First-principles data

Crystal & Symmetry & Method & Magnetization M [μ_B/atom] \\
\hline
orthorhombic Ac$_{2}$BaTe$_{3}$S$_{3}$ & Pmmn, no. 59 & r2SCAN+rVV10 & 0.00 \\